Calculated properties

We ran RPBE on Mo2V2Se3Te5 (space group Pm) (remark: doubtful: it includes the strain energy of another functional's geometry) and found that its ΔE_f is -0.3 eV atom⁻¹.
When NiCdSn2 (space group P-3m1) is calculated with GGA-PBE (remark: doubtful: it includes the strain energy of another functional's geometry), the ΔE_f is -0.1 eV atom⁻¹.
We ran r2SCAN+D3(BJ) on a nanosheet of gamma-GaSe (space group #160) (1 layer thick) and found that its ΔE_f is -0.6 eV atom⁻¹.
When tetragonal Zr5CN4 (space group #139) is calculated with DFT-LDA (remark: doubtful: it includes the strain energy of another functional's geometry), the ΔE_f is -2.0 eV atom⁻¹.
When monoclinic ordered In0.75Ga0.25Se (space group #6) is calculated with PBE+D3(BJ), the ΔE_f is -0.5 eV atom⁻¹.
When Ba2FeTaO6 (space group P4/mmm) is calculated with GGA-PBE, the ΔE_f is -2.6 eV atom⁻¹.
When Li6VCl8 Suzuki phase is calculated with PET-OMat-S (machine-learned potential), the ΔE_f is -1.8 eV atom⁻¹.
When tetragonal ordered Hf0.5Zr0.5N (space group #141) is calculated with PET-OMat-S (machine-learned potential), the ΔE_f is -1.8 eV atom⁻¹.